DFT results

| compound | symmetry | system | method | calculated widest gap near the Fermi level [eV] | calculated gap between filled and empty levels [eV] | expt. |
|---|---|---|---|---|---|---|
| rhombohedral ordered Mg<sub>0.5</sub>Zn<sub>0.5</sub>O | R3m | neutral oxygen vacancy (next to 1 Mg and 3 Zn), biaxially strained by +3% in the (0001) plane ({111} in cubic notation), cell of 28 atoms | PBE0@PBE | 3.095 | 3.095 | Mg0.5Zn0.5O (alloy): band gap = 4.5 eV (film) |
| rhombohedral PbSnSSe | R3m | - | mBJ | 0.569 | 0.569 | - |